Calculated properties

fluorinated (1̄11) surface of monoclinic ZrO₂ with 18.0 F atoms per nm², reaction Zr(CH3)4* → Zr vacancy + Zr(CH3)4(g) at a top Zr atom (originally bonded to 6 F; already out on the surface, 6.4 Å from its lattice site), with surface reconstruction, 1.33 nm² surface cell
functional: HSE06-D3(BJ)//r2SCAN+rVV10
remark: not checked against measurements; the surface has many rebuilt forms, and lower ones may exist; the surface is metastable, as it has a lower form
desorption energy of the etch product: 1.98 eV

amorphous ZrF4, reaction Zr(py)2* + 4 F* → Zr vacancy + ZrF4(py)2(g) (py = pyridine) at a top Zr atom (originally bonded to 6 F), 1.39 nm² cell
functional: r2SCAN+rVV10
remark: not checked against measurements; one site of one small amorphous model
desorption energy of the etch product: 3.97 eV

SnF4(001), reaction Sn(NMe2)3* + F* → Sn vacancy + SnF(NMe2)3(g) at a top Sn atom (originally bonded to 6 F), 1.65 nm² cell
functional: RPBE//r2SCAN+rVV10
remark: not checked against measurements; a state may be metastable
desorption energy of the etch product: 1.33 eV

CoCl₂ (101̄4) with one CoCl₂ unit added, reaction Co(C2H5)* + Cl* → CoCl(C2H5)(g) at the added Co atom (originally bonded to 4 Cl), surface unit cell of 1.49 nm²
functional: RPBE//r2SCAN+rVV10
remark: not checked against measurements; another spin state is close in energy; its electronic state is in doubt
desorption energy of the etch product: 0.83 eV

5-coordinated surface site of FeF₃ (011̄2), reaction Fe(acac)3* → Fe vacancy + Fe(acac)3(g) at a top Fe atom (originally bonded to 5 F), surface unit cell of 1.33 nm²
functional: RPBE//r2SCAN+rVV10
remark: not checked against measurements; a state may be metastable; another spin state is close in energy; crowded by its periodic images
desorption energy of the etch product: -2.49 eV

MnCl₂(101̄4) surface, reaction MnI2* → Mn vacancy + MnI2(g) at a top Mn atom (originally bonded to 5 Cl), surface unit cell of 1.58 nm²
functional: ωB97M-V//r2SCAN+rVV10
remark: not checked against measurements
desorption energy of the etch product: 3.03 eV

α-AlF₃(112̄0), reaction Al(py)2* + 3 F* → Al vacancy + AlF3(py)2(g) (py = pyridine) at a top Al atom (originally bonded to 5 F), surface unit cell of 1.39 nm²
functional: RPBE//r2SCAN+rVV10
remark: not checked against measurements; a state may be metastable
desorption energy of the etch product: 1.35 eV

bare amorphous Al₂O₃ surface, reaction AlCl3(CO)* + 3 H* (on O) → Al vacancy holding 3 H + AlCl3(CO)(g) at a top Al atom (originally bonded to 3 O), surface unit cell of 1.11 nm²
functional: HSE06-D3(BJ)//r2SCAN+rVV10
remark: not checked against measurements; a state may be metastable; one patch of a glass that a learned potential made
desorption energy of the etch product: 2.93 eV

AgCl(100), reaction Ag(py)* + Cl* → Ag vacancy + AgCl(py)(g) (py = pyridine) at a top Ag atom (originally bonded to 4 Cl), 1.81 nm² cell
functional: r2SCAN+rVV10
remark: not checked against measurements; the whole slab distorted, so it may not be the real surface
desorption energy of the etch product: 2.41 eV

amorphous-phase GaF₃, reaction Ga(NH3)2* + 3 F* → Ga vacancy + GaF3(NH3)2(g) at a top Ga atom (originally bonded to 5 F), surface unit cell of 1.39 nm²
functional: r2SCAN+rVV10
remark: not checked against measurements; one site of one small amorphous model
desorption energy of the etch product: 3.96 eV